DFT results

| crystal | symmetry | functional | ΔH_f [eV per atom] |
|---|---|---|---|
| Mn3Co | Pmmn | PET-OMat-S (machine-learned potential) | -0.07 |
| AgIn3Sb2Se2 | P-4m2 | DFT-r2SCAN | -0.35 |